First-principles data

Within AM05, AlFeLuO4 in Cm, #8 is found to have a largest local spin magnetic moment μ_spin of 3.251 μB.